Calculated properties

| Crystal | System | Functional | Remark | log10 of the uptake selectivity for W(110) over Si3N4 (ratio of rates) at 150 °C | log10 of the uptake selectivity for W(110) over Si3N4 (ratio of rates) at 250 °C | log10 of the uptake selectivity for W(110) over Si3N4 (ratio of rates) at 350 °C |
|---|---|---|---|---|---|---|
| bare W(110) versus amorphous Si3N4 with 4.3 NH2 and 4.3 NH per nm² | initial uptake of bis(cyclopentadienyl)dihydridomolybdenum after the inhibitor acetylacetone (enol) (100 Pa; a full layer wherever it stays), precursor at 10 Pa | transition-state theory on r2SCAN+rVV10 (no better than guessing on published processes) | this method missed its lab check on sticking probabilities; first steps on ideal surfaces, not a film's selectivity; one patch of a glass that a learned potential made; the slab has a lower form; this approach missed its lab check on selectivity; uptake on W(110) may be too high | -5.8 | -4.6 | -3.8 |